First-principles data

compound	case	method	remark	result
electron-induced dipolar dissociation of gaseous AlBrI into I⁻ and AlBr⁺	-	ωB97M-V//ωB97X-D3(BJ)	not checked against measurements	thermochemical threshold at 0 K 7.54 eV
a shorted capacitor of tetragonal (P4mm) PbTiO3 (001) between Ru-ended RuAl(001) electrodes	17 cation planes thick, ending in TiO2, CsCl-type RuAl strained to fit the film, abrupt single-domain model	TASK on r2SCAN+rVV10 geometries	not checked against measurements; the electrode is strained by up to 8.0%; carriers spilled into the film in r2SCAN+rVV10, so barriers and fields reflect a pinned band edge, not the interface	internal electric field along the film normal (positive along the polarization) -3.5 MV/cm
amorphous HfO2 with 6.7 OH per nm²	reaction O-H* + HfCpCl3 → O-Hf(C5H5)Cl2* + HCl (HfCpCl3 = trichloro(cyclopentadienyl)hafnium) at a full inhibitor layer of (dimethylamino)trimethylsilane (bound by SiMe3(NMe2) + H* → SiC3H9* + C2H7N; 2.5 per nm²), 1.19 nm² cell, gas at 10 Pa	transition-state theory on rev-vdW-DF2//r2SCAN+rVV10	not checked against measurements; from a constrained structure, not a true saddle; one patch of a glass that a learned potential made; with estimated vibrations	common logarithm of the forward reaction rate coefficient (per second, from the adsorbed state) at 250 °C -3.8
a free-standing (-101) film of 7 cation layers cut from monoclinic (P21/c) ZrO2	bare	r2SCAN on r2SCAN+rVV10 geometries	not checked against measurements	γ_surf (mean of both faces) 1.45 J/m2; excess energy over the monoclinic bulk crystal (space group P21/c) 458.6 meV per cation; absolute difference in E_vac between the top and bottom surfaces 0.00 eV
low-density non-crystalline InGaZnO₄ (mass density 5.53 g/cm³)	Ga atom (bonded to 4 O at 1.84 to 1.92 Å), no defects, quench #4	r2SCAN with semicore states	such values missed their lab check; a learned potential made the glass	⁷¹Ga quadrupole coupling C_Q (eQV_zz/h) 14.8 MHz
dicobalt hexacarbonyl tert-butylacetylene adsorbed on bare Ir(111)	molecularly adsorbed at 0.63 per nm²	r2SCAN+rVV10	at best metastable, as a reacted form is lower in r2SCAN+rVV10	minimum C-Ir distance between adsorbate C and surface Ir 2.04 angstrom; maximum adsorption-induced Co–C bond length change 0.192 angstrom; maximum adsorption-induced C–H bond length change 0.149 angstrom; largest change in d(C–C) from the free to the adsorbed molecule 0.030 angstrom
amorphous mixed oxide of indium, gallium and zinc in the atomic proportions 2:1:2	O atom (neighbours Ga at 1.83 Å (which has 4 O), Zn at 1.93 Å (3 O), In at 2.16 Å (6 O); 3.09 Å from the defect) at an O vacancy holding one H (charge -1; as H on metal; the missing O was bonded to 2 In, 1 Ga and 1 Zn; nearest metals Zn at 1.9 Å, In at 2.0 Å, In at 2.5 Å, Ga at 2.6 Å and Zn at 3.2 Å)	HSE06 on r2SCAN geometries	such values missed their lab check; a learned potential made the glass; metals trap two of the electrons, and in HSE06 such forms are almost never as stable as charge +1	electric quadrupole coupling constant C_Q of the O-17 nucleus 3.89 MHz; electric field gradient asymmetry parameter 0.65
wet-etch step in which aqueous HF₂⁻ breaks the Ga-O bond of the Ga₂O₃ cluster model Ga(OH)F(H₂O)-OGa(OH)₂(H₂O)	microsolvated by 3 extra waters, 1 mol/L etchant, metal binds the entering ligand first	ωB97M-V/SMD//B3LYP-D4	this method missed its lab check; includes the metal's uptake of water; the metal may hold too few waters; forms with a further bridge, which can be much lower, were left out	ΔEel(separated reactants → product complex) -118.4 kJ/mol